{"compound": "ScN6", "space_group": "P63/m", "method": "r2SCAN", "smallest eigenvalue of the plasma frequency tensor [eV]": 1.24, "fraction of incident solar radiation absorbed by a flat surface [%]": 54, "LSPR quality factor −ε′/ε″ (λ = 800 nm)": 0.26, "optical reflectivity at a wavelength of 800 nm [%]": 42, "visible light transmittance of a film 10 nm thick [%]": 52, "reflectance difference between polarizations at 800 nm [points]": 28}
{"compound": "SrRhSi", "space_group": "Pnma", "method": "r2SCAN", "mean absorption cross section per unit volume of a small sphere in water at wavelengths from 700 to 1350 nm [μm² per μm³]": 6.6, "mean absorption cross section per unit volume of a small sphere in water at wavelengths from 400 to 700 nm [μm² per μm³]": 22.5}
{"compound": "yttrium cobalt oxide (YCoO3)", "space_group": "#62", "method": "r2SCAN", "high-frequency dielectric constant": 8.15, "lowest zone-center optical phonon frequency [1/cm]": 122, "max. Gamma-point phonon frequency (incl. LO/TO splitting) [1/cm]": 658}
{"compound": "barium mercury oxide (BaHgO2)", "space_group": "#58", "method": "HSE06", "calculated minimum vertical gap between the valence and conduction bands [eV]": 4.35}
{"compound": "Sn4SbAsTe4", "space_group": "#166", "method": "r2SCAN", "average volume per atom [Å^3/atom]": 31}
{"compound": "RbHClF", "space_group": "#26", "method": "r2SCAN", "mass per unit volume [g/cc]": 2.74}
{"compound": "NbTiCN", "space_group": "#160", "method": "PBEsol", "logarithmically averaged phonon energy ħω_log [meV]": 33.0, "clean-limit London penetration depth [nm]": 38, "ξ_clean [nm]": 112, "superconducting gap variation over the Fermi surface [%]": 36, "λ × mean-squared phonon energy [meV²]": 1118}
{"compound": "InSiTe3", "space_group": "#148", "method": "r2SCAN with independent particles and HSE06's gap", "photovoltaic efficiency limit for an absorber thickness of 50 nm [%]": 18.1}